Within DFT-HSE06, a neutral Rh antisite on the Sb site (5-fold site) in lanthanum yttrium rhodium antimonide (La2YRh4Sb3) (P-4m2) (30-atom host supercell, chemical potentials taken from the elemental phases) (remark: doubtful: it includes the strain energy of another functional's geometry) is found to have a formation energy E_f of 2.25 eV. Within DFT-r2SCAN, vanadium gold copper carbide (V4AuCuC2) (P-6m2) is found to have an enthalpy of formation of -0.38 eV/atom. The (10-10) surface of Y3NiIn5 (P-62m) (6.4 Å film) was studied in HSEsol, where its workfunction equals 3.82 eV. ordered ScSe0.5S0.5 (R3m) was studied in DFT-PBEsol, where its electronic density of states near the Fermi level (within about 0.2 eV) equals 0.213 states/eV per atom, its average v_F equals 2.768 10⁵ m/s, its Hill-averaged shear modulus G_H equals 63.13 GPa, its E_Hill equals 156.7 GPa, its elastic stiffness c11 equals 170.1 GPa and its elastic stiffness c12 equals 53.70 GPa. Within N12, Ta6NbWC4N4 (Fmm2) is found to have an electronic density of states near the Fermi level (within about 0.4 eV) of 0.460 states/eV per atom. Within DFT (LDA), a Li-on-Cu substitution in Ag5Cu intermetallic (Amm2) (sublattice concentration 1/6) (remark: doubtful: it includes the strain energy of another functional's geometry) is found to have a substitution energy of -0.97 eV. The (001) face of vanadium nickel germanide (VNiGe) (P21/m) (film 6.7 angstroms in thickness) was studied in BLYP, where its electronic density of states near the Fermi level (within about 0.2 eV) equals 0.704 states/eV per atom. The neutral In vacancy (site 2 of 2) in ordered In0.5Ga0.5S0.75Se0.25 (R3m) (simulation box of 32 atoms) was studied in HSE06+D3(BJ) (remark: doubtful: the moment doesn't fit the electron count, so bands are partly filled on this k-mesh), where its calculated largest E_g near the Fermi energy equals 1.567 eV, its calculated HOMO-LUMO gap equals 0.000 eV, its total spin magnetic moment of the cell equals 0.750 μ_B and its maximum site-projected spin moment equals 0.254 μ_B.